r2SCAN+rVV10 gives a C atom (in C6H18N3Zr; bonded to 3 H and N; one of 6 alike) of the adsorbed product of the step Si-H* + Zr(NMe2)4 → Si-Zr(NMe2)3* + HNMe2 on H:Si0.5Ge0.5(100)-(2×1) with both atoms of every dimer singly H-terminated (coverage 0.82 per nm²) (remark: one random arrangement of the alloy; the product may have lower forms) a smallest bond length d(C–H) of 1.09 Å, a maximum C–H bond length of 1.10 Å, a C–N bond length of 1.44 Å and a height along the surface normal, measured from the adsorbate-free slab's topmost heavy atom of 4.6 Å.
rev-vdW-DF2 predicts that the surface reaction SiCl2F2* → SiClF2* + Cl* on the Si-terminated IrSi(011) surface (axes b < a < c) (remark: not checked against measurements) has a reaction energy with each species adsorbed separately of -1.62 eV.
PBEsol + Landauer transport gives the Σ5 (310)[001] symmetric tilt GB in CsCl-type NiAl with P on Ni sites (3.86 solute atoms per nm²) (remark: the same calculation in r2SCAN missed its lab check on pure metals' clean boundaries; may not be converged) a change in specific resistance relative to the clean grain boundary of 0.663 fΩ m², a specific resistance (resistance × area) of 1.22 fΩ m², a mean electron reflection probability of 55.1 % and an area-normalized Landauer conductance of 0.4518 ×10¹⁵ S/m².
optB88-vdW//rev-vdW-DF2 gives the elementary step C2H5* + * → CH3CH* + H* on Ir(211) (remark: the same calculation in rev-vdW-DF2 missed its lab check) an activation barrier relative to the adsorbed reactant of 0.13 eV.